formula  case  functional  remark  result
LiF(100)  ligand transfer F* + B(NMe2)3 → NMe2* + BF(NMe2)2, which hands NMe2 to a top Li atom (originally bonded to 5 F), in-plane supercell area: 1.18 nm2  ωB97M-V//r2SCAN+rVV10  r2SCAN+rVV10 missed its lab check on barriers; a lower path may exist; a surface atom is also pulled from its site; the saddle may be that of another motion  energy barrier from the adsorbed state 2.94 eV; ETS − E_separated reactants 2.40 eV; reverse barrier height referenced to the adsorbed products 0.10 eV
amorphous Al2O3 with 7.2 OH per nm²  reaction O-H* + InMe3 → O-InMe2* + CH4 (first ligand exchange), 1.11 nm² cell  RPBE//r2SCAN+rVV10  r2SCAN+rVV10 missed its lab check on barriers; one patch of a glass that a learned potential made  energy barrier measured from the adsorbed state 0.58 eV; ETS − E(separated reactants) 0.43 eV; Eb,rev referenced to the adsorbed products 1.60 eV